With transition-state theory on rev-vdW-DF2 with r2SCAN+rVV10's prefactor, we obtain for Ga_1 on monolayer MoS2 (remark: the same calculation in r2SCAN+rVV10 missed its lab check on barriers; the program warned about an electronic state; only a scale, as the barrier is under 3 kT) a surface-diffusion hop rate per path, lowest-barrier direction, 250 °C of 5e+11 s⁻¹ and a surface-diffusion hop rate per path, lowest-barrier direction, 400 °C of 8.6e+11 s⁻¹.
With rev-vdW-DF2 on r2SCAN+rVV10 geometries, we obtain for one H2 molecule in a-SnO2 (at one cell's bottleneck, in a ring of 4 Sn and 4 O atoms, centred 1.57 Å from the nearest atom of the undisturbed glass, closest contact H to O 1.82 Å) (remark: not checked against measurements; a learned potential made the glass; bonds of the glass change; for the intact gas, which may also react with the glass) an energy barrier for permeation from the gas phase to the highest saddle point on the most favourable path through the glass of 2.04 eV and an activation energy for diffusion, from the most stable site to the top of the easiest path through the glass of 1.57 eV.
Calculations on an O atom (bonded to 1 Ga and 3 Zn; 2.97 Å from the defect) at an O vacancy holding one H (charge +1; as H on metal; the missing O was bonded to 1 Ga and 3 Zn; nearest metals Zn at 1.8 Å, Zn at 1.9 Å, Zn at 2.8 Å, Ga at 3.0 Å and Zn at 3.2 Å) in Ga-Zn-O in the amorphous phase (Ga:Zn at. ratio 1:2) with r²SCAN (remark: such values missed their lab check; a learned potential made the glass; includes a lasting rearrangement of the glass) yield an electric quadrupole coupling constant C_Q of the O-17 nucleus of -3.69 MHz and an asymmetry parameter η of the electric field gradient tensor of 0.83.
Calculations on the etch step COF2(g) → COF (on 1 As) + F (on 1 Ga) (COF2 breaking its C-F bond) on uncovered GaAs (110) crystal face (simulation cell of 1.35 nm²) with RPBE//r2SCAN+rVV10 (remark: not checked against measurements) yield an adsorption energy E_ads before reaction (negative = exothermic) of 0.14 eV and a ΔE (separated reactants → product) of -0.33 eV.
Calculations on C on N's site next to Si on N's site in beta-Si3N4 in P63/m (charge -1, spin 1/2, on the N site with 3 Si at a mean 1.73 Å and the N site with 3 Si at a mean 1.73 Å, about C1 symmetry, nucleus: Si with 3 N at 1.73 to 1.74 Å and 1 Si at 2.19 Å, 3.55 Å from the atom with the most spin) with PBEsol on HSE06 geometries (remark: this charge is never the stable one; the isotropic part lacks core polarization) yield a ²⁹Si isotropic hyperfine coupling constant of -61.5 MHz and an anisotropic part b of the silicon-29 hyperfine interaction (where A∥ = a + 2b) of -2.59 MHz.
Calculations on an O atom (bonded to 4 La at 2.35 to 2.54 Å; 2.4 Å from the defect's centre; 3.1 Å into the amorphous La2O3 from the interface) at an O vacancy (charge +2; 3.5 Å into the amorphous La2O3 from the interface) in a stack of all-amorphous La2O3-on-HfO2 stack with r2SCAN ΔSCF on HSE06 geometries (remark: atoms' shifts narrowly missed their lab check; one small model of the interface; includes a wider rearrangement of the stack) yield an O 1s CLS vs. mean BE inside defect-free a-La2O3 of 0.29 eV.
With r2SCAN+rVV10, we obtain for an isolated Na atom on suspended defect-free graphene, strained 4% biaxially in tension (remark: not checked against measurements) a through-sheet diffusion barrier from where the atom lands of 12.31 eV.
With r²SCAN, we obtain for an α-In2Se3-type monolayer of Al2SeTe2 (Te-Al-Se-Al-Te from the bottom) (in a form with both metals fourfold, on its own relaxed lattice) (remark: not checked against measurements) a total-energy difference E − E(polar) of 49.15 meV per 5-atom cell.